Simulation summary

At the GFN1-xTB (tight binding) level, Ga2AlP2As (space group P3m1) (+3.6% biaxial strain in the (0001) plane, other dimensions held) shows a strain energy of 26.59 meV atom⁻¹ and an average in-plane stress (σxx + σyy)/2 (tensile > 0) of 4.874 GPa.

At the AM05 level, tetragonal YSF (space group P4/nmm) shows a computed smallest direct gap of 2.257 eV.

According to r2SCAN meta-GGA, orthorhombic CdAsP (space group I212121) has a GH of 25.32 GPa, an E_Hill of 64.64 GPa, a ν_VRH of 0.276, a longitudinal sound velocity vl (polycrystalline) of 4.023 km s⁻¹ and a vt (polycrystal) of 2.237 km s⁻¹.

At the HSE06 hybrid DFT level, orthorhombic niobium gold boride Nb2AuB2 (space group Cmmm) shows a density of states N(E) averaged over approximately EF ± 0.2 eV of 0.239 states/eV per atom.

At the r2SCAN+rVV10 level, monoclinic ordered TiS1.5Se0.5 (space group Pm) shows an average Ti-site bond length (6 nearest neighbors) of 2.452 angstrom.

At the HSE06 hybrid DFT level, tetragonal Y2SbO2 (space group I4/mmm) (on the lattice of Y2BiO2) shows a density of states N(E) averaged over approximately EF ± 0.2 eV of 0.112 states/eV per atom.

At the r2SCAN meta-GGA level, hexagonal zinc telluride ZnTe (space group P6422) (+2.4% biaxial strain in the (11-20) plane, other dimensions held) shows a computed smallest direct gap of 0.838 eV. Experimentally, unstrained ZnTe (sphalerite, F-43m) has a band gap of 2.2 eV.

According to r2SCAN meta-GGA, HfNb3AuIn (space group P1) has a formation energy from the elements of -0.16 eV/atom.